| crystal | space group | system | functional | remark | result |
|---|---|---|---|---|---|
| Mn3Fe7Ni2Pd2 | P4mm | - | r2SCAN | - | density of states within about 0.4 eV of the Fermi energy 0.525 states/eV per atom; spin polarization P close to the Fermi level -10.68 %; largest single-site spin moment (m_max) 3.172 μ_B |
| Nb-W-Al compound NbW2Al | P4/mmm | P4/mmm order with 67% unlike pairs | r2SCAN | - | density of states within about 0.4 eV of the Fermi energy 0.675 states/eV per atom; ΔE relative to the I4/mmm configuration -70.09 meV per atom |
| La4Y4SnGe3N2 | Amm2 | - | PBEsol | - | density of states within about 0.4 eV of the Fermi energy 0.622 states/eV per atom |
| Mn-Fe-Ni compound MnFe8Ni3 | Pmmm | at 10 GPa | PBEsol+SOC | - | density of states within about 0.4 eV of the Fermi energy 1.107 states/eV per atom; largest single-site spin moment (m_max) 2.960 μ_B; maximum absolute site-resolved orbital moment m_orb 0.064 μ_B |
| Sn3Ge2Si7 | Cm | +1.2% uniaxial strain along [001] | r2SCAN | - | density of states within about 0.4 eV of the Fermi energy 0.087 states/eV per atom; energy relative to the unstrained structure 1.016 meV per atom; uniaxial normal stress (compression negative) 1.139 GPa |
| β-Mn-type Mo3Al2C | - | -0.8% uniaxial strain along [111] | PBEsol | - | density of states within about 0.4 eV of the Fermi energy 0.656 states/eV per atom; energy relative to the unstrained structure 0.695 meV per atom; uniaxial normal stress (compression negative) -2.203 GPa |
| Ni5Si2 | C2/c | on the lattice of Pd5Si2 | PBEsol | - | density of states within about 0.4 eV of the Fermi energy 0.836 states/eV per atom |
| scandium titanium nitride ScTi5N6 | C2/m | at 4 GPa | mTASK | - | density of states within about 0.4 eV of the Fermi energy 0.334 states/eV per atom |
| zinc tantalum niobium antimonide ZnTaNbSb3 | I212121 | - | PBEsol | - | density of states within about 0.4 eV of the Fermi energy 0.387 states/eV per atom |
| TiWS2Se2 | P-3m1 | +1% biaxial strain in the (0001) plane, other dimensions held | r2SCAN | - | density of states within about 0.4 eV of the Fermi energy 0.267 states/eV per atom |
| yttrium tungsten copper oxide YW4Cu3O12 | Im-3 | - | HSE06 | - | density of states within about 0.4 eV of the Fermi energy 0.274 states/eV per atom |
| Hf-Ag-Pd-Cu compound Hf4Ag3PdCu4 | Cmmm | - | rev-vdW-DF2 | - | density of states within about 0.4 eV of the Fermi energy 0.446 states/eV per atom |
| Ti-Fe-Pt compound Ti2FePt9 | P4/mmm | - | optB88-vdW | not the ground state | density of states within about 0.4 eV of the Fermi energy 0.729 states/eV per atom; spin polarization P close to the Fermi level -30.88 %; largest single-site spin moment (m_max) 3.384 μ_B |
| Pt-Fe-Ni compound PtFe6Ni7 | P4/mmm | - | BEEF-vdW | doubtful: the average over energy may be far from the value at the Fermi level itself, and can even change the other way | density of states within about 0.4 eV of the Fermi energy 0.865 states/eV per atom |
| Ti-Co-Cu-Al compound Ti4CoCu8Al3 | P4/mmm | at 4 GPa | r2SCAN+rVV10 | - | density of states within about 0.4 eV of the Fermi energy 0.541 states/eV per atom; spin polarization P close to the Fermi level 3.69 %; largest single-site spin moment (m_max) 1.775 μ_B |
| Mn3Se4 | Fd-3m | - | BEEF-vdW | - | density of states within about 0.4 eV of the Fermi energy 0.487 states/eV per atom; spin polarization P close to the Fermi level 73.18 %; largest single-site spin moment (m_max) 4.024 μ_B |
| Hf-Zr-Pt-In compound HfZrPt12In2 | I4/mmm | +1.5% biaxial strain in the (110) plane | mBEEF | - | density of states within about 0.4 eV of the Fermi energy 0.481 states/eV per atom |
| magnesium iridium aluminum silicide Mg4Ir8Al3Si | Pm-3m | - | PBEsol | doubtful | density of states within about 0.4 eV of the Fermi energy 0.264 states/eV per atom |
| uranium iridium germanide UIrGe2 | Immm | - | PBEsol+SOC | doubtful | density of states within about 0.4 eV of the Fermi energy 1.409 states/eV per atom; largest single-site spin moment (m_max) 1.557 μ_B; maximum absolute site-resolved orbital moment m_orb 2.426 μ_B |
| zirconium titanium ruthenium nitride Zr2Ti2Ru3N7 | R3m | -0.5% biaxial strain in the (0001) plane | PBEsol | - | density of states within about 0.4 eV of the Fermi energy 0.374 states/eV per atom; energy relative to the unstrained structure 0.903 meV per atom; direction-averaged in-plane stress σ_ip (positive for tension) -2.508 GPa |
| HfZrTaNbSn2 | Ama2 | - | r2SCAN | - | density of states within about 0.4 eV of the Fermi energy 0.523 states/eV per atom; ΔE relative to the C2 configuration 0.027 meV per atom |
| La3Ni2O6 | I4/mmm | +1.2% biaxial strain in the (001) plane | r2SCAN | - | density of states within about 0.4 eV of the Fermi energy 0.221 states/eV per atom; energy relative to the unstrained structure 3.912 meV per atom; direction-averaged in-plane stress σ_ip (positive for tension) 4.003 GPa |
| trüstedtite (trinickel tetraselenide) | - | +1.5% biaxial strain in the (001) plane, other dimensions held | HSE06 | - | density of states within about 0.4 eV of the Fermi energy 0.435 states/eV per atom; energy relative to the unstrained structure 5.488 meV per atom; direction-averaged in-plane stress σ_ip (positive for tension) 3.308 GPa |
| Ni-Cu-Ag-Al compound Ni6CuAgAl4 | I4/mmm | - | HSE06 | - | density of states within about 0.4 eV of the Fermi energy 0.322 states/eV per atom |